According to r²SCAN, interstitial O near the interface of HfO2/SiO2 on Si(110) (7.1 Å into the Si from interface 1, the upper (110) face of Si against SiO2, bonded to 2 Si at charge 0) (remark: one site in one model; shallow levels aren't counted) has a stable charge state throughout the Si band gap of 0.00 e.